First-principles data

WC run on Ba2F2ICl in P4mm (remark: doubtful: it includes the strain energy of another functional's geometry) finished: alloy formation enthalpy from the P4/nmm parent compounds BaFI and BaFCl = 22.21 meV/atom